## BaSi (Cmcm, orthorhombic)
revPBE results
electronic DOS in a window of about ±0.2 eV centered on the Fermi energy: 0.304 states/eV per atom
average electron speed at the Fermi level: 3.397 10⁵ m/s

## alpha-BiFeO3
WC results
remark: not the ground state
electronic DOS in a window of about ±0.2 eV centered on the Fermi energy: 0.684 states/eV per atom
spin polarisation in the vicinity of the Fermi level: -50.09 %
largest local magnetic moment (spin contribution): 3.619 Bohr magnetons
experiment: ordered moment = 3.7 μB (perovskite, for Fe, neutron diffraction)

## Hf2S2SeTe (P3m1, trigonal), same cell size and shape as Mo2S2SeTe
vdW-DF results
electronic DOS in a window of about ±0.2 eV centered on the Fermi energy: 0.648 states/eV per atom

## FeCrSi2 (P21), -1.5% uniaxial strain along [100]
PBE results
electronic DOS in a window of about ±0.2 eV centered on the Fermi energy: 0.777 states/eV per atom
spin polarisation in the vicinity of the Fermi level: -10.57 %
largest local magnetic moment (spin contribution): 0.677 Bohr magnetons

## NiAs-type TiTe (P63/mmc)
PBE results
electronic DOS in a window of about ±0.2 eV centered on the Fermi energy: 0.723 states/eV per atom
average electron speed at the Fermi level: 2.050 10⁵ m/s

## Ga3AlAsSb3 (P3m1, trigonal), (10-10) in-plane biaxial strain of +1%
PBE results
electronic DOS in a window of about ±0.2 eV centered on the Fermi energy: 0.039 states/eV per atom
elastic strain energy: 1.713 meV/atom
direction-averaged in-plane stress σip (positive for tension): 1.021 GPa

## V2S5 (I4/mmm, tetragonal)
PBEsol results
electronic DOS in a window of about ±0.2 eV centered on the Fermi energy: 0.650 states/eV per atom

## Hf4Ru2BN (P-3m1), on the lattice of Hf4Mo2BN
r²SCAN results
electronic DOS in a window of about ±0.2 eV centered on the Fermi energy: 0.702 states/eV per atom

## PdTeSe (P3m1, trigonal)
rev-vdW-DF2 results
electronic DOS in a window of about ±0.2 eV centered on the Fermi energy: 0.486 states/eV per atom

## PtRhAl4 (P4/mmm), +4.5% uniaxial strain along [100]
PBEsol results
electronic DOS in a window of about ±0.2 eV centered on the Fermi energy: 0.414 states/eV per atom
uniaxial stress (+ tensile, − compressive): 9.200 GPa

## NbTiSi2 (P-6m2, hexagonal)
WC results
electronic DOS in a window of about ±0.2 eV centered on the Fermi energy: 0.494 states/eV per atom
average electron speed at the Fermi level: 5.613 10⁵ m/s

## Co2ZrSi2 (I4/mmm, tetragonal), sheared by +2.25% between the [100] and [001] axes
LDA results
electronic DOS in a window of about ±0.2 eV centered on the Fermi energy: 0.520 states/eV per atom